Computed values

aminated monoclinic HfO2(001), with 3.8 bridging NH2 and 3.8 bridging OH per nm², O atom (bonded to H and C; donating an H bond to O) of intact adsorbed hexafluoroacetylacetone (enol), coverage 0.95 per nm²
functional: r2SCAN ΔSCF on r2SCAN+rVV10 geometries
remark: its lab check passed, but had no case like this; the surface is metastable, as it has a lower form; at best metastable, as a reacted form is lower; a bond of the surface opens
O 1s binding energy (referenced to the vacuum level of the adsorbate-free surface, calibrated to one measured line): 537.44 eV
O 1s CLS relative to the substrate component: 2.73 eV
initial-state contribution to the O 1s core-level shift relative to the substrate peak: 1.12 eV
O 1s core-level shift from the substrate line (final-state part only): 1.61 eV

(101) surface of α-cristobalite SiO2 with a single-silanol density of 4.9 nm⁻², surface O atom (bonded to Si, and to Ga of the adsorbate; 0.3 Å below the adsorbate-free surface's top heavy atom) beside the adsorbed product of the step O-GaEt2* + O3 → O-GaEt(OOOEt)* (earlier: GaEt3 binds at O-H and loses Et as C2H6), adsorbate coverage of 0.61 per nm²
functional: PBEsol ΔSCF on r2SCAN+rVV10 geometries
remark: its lab check passed, but had no case like this; the product may have lower forms
O 1s binding energy (referenced to the vacuum level of the adsorbate-free surface, calibrated to one measured line): 536.57 eV
O 1s CLS relative to the substrate component: -1.37 eV